Calculated properties

Compound	Space group	Functional	V/N [Å3/atom]
tetragonal Al2 Ta1 Zn1	No. 119	PET-OMat-S (machine-learned potential)	15.8